## BaIrSbO6 [P312], (10-10) surface, ending in half a plane of BaO2 over Sb and, on the other side, ending in half a plane of BaO2 over Ir
r²SCAN results
avg. surface energy γ<sub>s</sub>: 1.02 J/m²
mean tensile surface stress averaged over in-plane directions: -0.1 N/m

## BaBOF<sub>3</sub> [P2<sub>1</sub>/c], (010) slab, top layer F, then B and, on the other side, top layer F, then Ba
r²SCAN results
avg. surface energy γ<sub>s</sub>: 0.69 J/m²
occupied surface-state energy referenced to the valence band top: 0.24 eV
depth of empty surface states below the conduction band minimum: 1.28 eV
mean tensile surface stress averaged over in-plane directions: 0.8 N/m

## NbIr [P4/mmm], (100) slab, top layer Nb, then Ir and, on the other side, top layer Ir, then Nb
r²SCAN results
avg. surface energy γ<sub>s</sub>: 2.85 J/m²
mean tensile surface stress averaged over in-plane directions: 1.4 N/m

## ordered MgSn<sub>0.5</sub>Si<sub>0.5</sub>P<sub>2</sub> [I-4], (110) slab, top layer P, then MgSn and, on the other side, top layer MgSiP<sub>2</sub>, then P
r²SCAN results
avg. surface energy γ<sub>s</sub>: 0.84 J/m²
depth of empty surface states below the conduction band minimum: 0.59 eV
mean tensile surface stress averaged over in-plane directions: 0.6 N/m